Formula; Space group; Case; Theory; Remark; Result
GaAs/Al0.375Ga0.625P0.8125Sb0.1875 on GaAs(110); -; -; HSE06 + spin-orbit coupling; the electron barrier from the first layer into the second and hole barrier from the first layer into the second missed their lab checks; conduction-band offset (Al0.375Ga0.625P0.8125Sb0.1875 minus GaAs) 0.178 eV
melt-quenched amorphous Si–O (33.3 at.% Si and 66.7 at.% O); -; I at the O position (I_{O}), mean over sites; HSE06; "this method missed its lab check; a learned potential made the glass; HSE06 spreads holes too much in silica; only 1 of 6 sites gave a value"; "vertical trap level above the valence band edge for q = 0 → +1 2.19 eV; vertical CTL (0 → +1) depth from the CBM 5.28 eV; vertical trap level above the valence band edge for q = 0 → -1 6.95 eV; vertical CTL (0 → -1) depth from the CBM 0.53 eV"
Rh-Pt-Ga compound RhPtGa4; #141; -; r²SCAN; -; "energy of the lowest plasmon mode 14.97 eV; hyperbolic bandwidth 0.00 eV"
Co1 Cr2 S1 Se3; #8; -; r²SCAN; -; paramagnetic Curie temperature θp -322 K
ordered GeTe0.5Se0.5; #6; -; r2SCAN+rVV10; -; "Ge rms displacement from equilibrium along a, ⟨u_a²⟩^(1/2), at 298 K 0.120 Å; square root of the b-axis mean-square displacement of Ge at 298 K 0.118 Å; rms thermal displacement of Ge atoms parallel to c at 298 K 0.118 Å; Te rms displacement from equilibrium along a, ⟨u_a²⟩^(1/2), at 298 K 0.103 Å; square root of the b-axis mean-square displacement of Te at 298 K 0.094 Å; rms thermal displacement of Te atoms parallel to c at 298 K 0.102 Å"
Ba-Mg-Au compound BaMg9Au3; #12; -; r²SCAN; -; number of electrons per f.u. not assigned to any atom 0.35
BiB3O6; Pca21; interstitial B; r2SCAN with HSE06 band edges; further charges may be stable; "(3+/1+) level relative to the valence band maximum 3.14 eV; (3+/1+) level's depth below the conduction band minimum 2.23 eV; (1+/0) level relative to the valence band maximum 4.76 eV; (1+/0) level's depth below the conduction band minimum 0.61 eV; (0/1−) level relative to the valence band maximum 5.30 eV; (0/1−) level's depth below the conduction band minimum 0.07 eV"
niobium palladium sulfide (Nb2PdS5); #12; holes; r2SCAN + spin-orbit coupling; The undoped crystal's own electrons and holes change the coefficient by 10 μV/K or more up to 10²¹ per cm³ at 300 K, up to 10²¹ at 600 K and up to 10²¹ at 900 K, and the second set's often at heavier doping and lower temperature too. Those values, of which some even have their sign reversed, hang on the overlap, and on giving electrons and holes the same relaxation time. r2SCAN can close a real gap; Seebeck coefficient at 900 K and a carrier concentration of 1e+21 cm⁻³ 8 uV/K